AgBiSTe(100) surface (space group P4/nmm), 11.7 Å film | DFT-r2SCAN (remark: doubtful) | work function: 5.0 eV
gamma-TiAl (space group P4/mmm), Cr substituting for Al (Cr_{Al}), 1 in 16 | BEEF-vdW (remark: doubtful: it includes the strain energy of another functional's geometry) | energy of substitution: 1.1 eV